Neutral v_O in Nb7O21Sr6 in No. 148 was studied in r²SCAN, where its change in net spin moment caused by a single vacancy equals 0.00 Bohr magnetons.
Within r²SCAN+rVV10, neutral v_Te in rocksalt PbTe in No. 225 is found to have a change in net spin moment caused by a single vacancy of 0.00 Bohr magnetons.
Neutral v_Mn in Al2MnRh in No. 123 was studied in r²SCAN, where its change in net spin moment caused by a single vacancy equals -1.9 Bohr magnetons.
Within r²SCAN+rVV10, neutral v_Ti in O6PbTi2 in No. 12 is found to have a change in net spin moment caused by a single vacancy of 0.00 Bohr magnetons.
Within r²SCAN, neutral v_S in Hf9Mo4S in No. 194 is found to have a change in net spin moment caused by a single vacancy of 0.00 Bohr magnetons.
Within r²SCAN, neutral v_Sc in InRh2Sc6 in No. 71 is found to have a change in net spin moment caused by a single vacancy of 3.4 Bohr magnetons.
Within r²SCAN, neutral v_N in N8Si5Sr2 in No. 31 is found to have a change in net spin moment caused by a single vacancy of 1 Bohr magnetons.
Within r²SCAN+rVV10, neutral v_Ga in monoclinic GaTe in No. 12 is found to have a change in net spin moment caused by a single vacancy of 0.00 Bohr magnetons.
Neutral v_N in Hf4InN3 in No. 194 was studied in r²SCAN, where its change in net spin moment caused by a single vacancy equals 0.00 Bohr magnetons.
Within r²SCAN, neutral v_N in N3SiTi4 in No. 194 is found to have a change in net spin moment caused by a single vacancy of 0.00 Bohr magnetons.
Neutral v_S in Na2PdS2 in No. 36 was studied in r²SCAN, where its change in net spin moment caused by a single vacancy equals 0.00 Bohr magnetons.
Neutral Va_V in GeRuV2 in No. 216 was studied in r²SCAN, where its change in net spin moment caused by a single vacancy equals -1.35 Bohr magnetons.
Neutral v_Te in BaIn2Te4 in No. 66 was studied in r²SCAN+rVV10, where its change in net spin moment caused by a single vacancy equals 0.00 Bohr magnetons.
Neutral v_O in Cu2InO4 in No. 12 was studied in r²SCAN, where its change in net spin moment caused by a single vacancy equals 0.06 Bohr magnetons.
Within HSE06, neutral v_S in CdMg2S5Zn2 in No. 119 is found to have a change in net spin moment caused by a single vacancy of 0.00 Bohr magnetons.
Within r²SCAN, neutral v_La in GeH2La2 in No. 139 is found to have a change in net spin moment caused by a single vacancy of 0.00 Bohr magnetons.
Neutral v_C in C4Nb4Sc in No. 87 was studied in r²SCAN, where its change in net spin moment caused by a single vacancy equals 0.00 Bohr magnetons.
Within r²SCAN, a neutral Ni vacancy in FeNi2 in Immm is found to have a change in net spin moment caused by a single vacancy of -0.42 Bohr magnetons.
Within r²SCAN, neutral v_N in Ca4N2S in No. 63 is found to have a change in net spin moment caused by a single vacancy of 1 Bohr magnetons.
Neutral v_Pd in CaPd6Sc5 in No. 65 was studied in r²SCAN, where its change in net spin moment caused by a single vacancy equals 0.00 Bohr magnetons.
Within r²SCAN, neutral v_Sc in MgRhSc4 in No. 216 is found to have a change in net spin moment caused by a single vacancy of -4.67 Bohr magnetons.
A neutral Ga vacancy in YPd3Ga2 in P6/mmm was studied in r²SCAN, where its change in net spin moment caused by a single vacancy equals 0.00 Bohr magnetons.
Neutral v_O in CaO6SrTi2 in No. 63 was studied in r²SCAN, where its change in net spin moment caused by a single vacancy equals 0.00 Bohr magnetons.
A neutral Zn vacancy in CdZn2Se3 in Cc was studied in r²SCAN+rVV10, where its change in net spin moment caused by a single vacancy equals 0.34 Bohr magnetons.